We ran PBEsol on HSE06 geometries on a defect pair of tin substituting for hafnium and tungsten substituting for hafnium (SnHf–WHf) in monoclinic HfO2 (charge -2, spin 1, about C1 symmetry, nucleus: O with 1 W at 1.99 Å, 1 Hf at 2.04 Å and 1 Sn at 2.28 Å, 1.99 Å from the atom with the most spin) (remark: the sign means little, as η is near 1) and found that its ¹⁷O NQCC is -1.99 MHz. When Ga on Al's site next to Y on Al's site in α-Al2O3 (space group R-3c) (charge -1, spin 1/2, about C1 symmetry, nucleus: O with 3 Al at 1.82 to 2.01 Å, 2.27 Å from the atom with the most spin) is calculated with r2SCAN on HSE06 geometries (remark: this charge is never the stable one), the ¹⁷O NQCC is 2.02 MHz and the ∫(ρ↑ − ρ↓) dV over the atom's Voronoi cell is 0.062 electrons.